Computed values

The etch step (*O)Si(CH3)3 + HF(g) + NH3(g) → (*O)SiF(CH3)2 + CH4(g) + NH3(g) (HF replacing CH3, with NH3 as the proton's relay) on (101) surface of α-cristobalite SiO2 bearing 2.4 trimethylsiloxy and 2.4 OH groups per nm² (1.63 nm² supercell) was studied in RPBE//r2SCAN+rVV10 (remark: not checked against measurements), where its co-adsorption energy of both molecules before reaction (negative if bound) equals -0.52 eV, its energy of reaction between the separated reactants and the separated products equals -2.09 eV, its energy of the separated products relative to the separated reactants, at the most favourable site found equals -2.22 eV and its reaction energy to the adsorbed products, referenced to the separated reactants, excluding desorption equals -1.80 eV.
Within HSE06-D3(BJ)//r2SCAN+rVV10, the etch step (*Si)Si(OH)3 + H2O(g) + NH3(g) → *SiH + NH3(g) + Si(OH)4(g) (H2O breaking the last Si-Si back bond, with NH3 as the proton's relay; once the site has reacted with 2 H2O) on Si(100)-(2×1), with one H on each dimer atom (1.18 nm² cell) (remark: not checked against measurements) is found to have a co-adsorption energy of both molecules before reaction (negative if bound) of -0.99 eV, an energy of reaction between the separated reactants and the separated products of -0.88 eV, a reaction energy to the adsorbed products, referenced to the separated reactants, excluding desorption of -1.58 eV and a total desorption energy of both gaseous products of 0.70 eV.